{"formula": "orthorhombic scandium sesquisulfide", "sg": "Immm", "xc": "r²SCAN+rVV10", "formation energy [eV/atom]": -2.20, "lab value": "Sc2S3 (Fddd): formation enthalpy -1171.5 kJ/mol (298 K)"}
{"formula": "cubic LiNbRu2", "sg": "Fm-3m", "case": "(221) face", "xc": "r2SCAN meta-GGA", "surface energy [J/m2]": 2.28}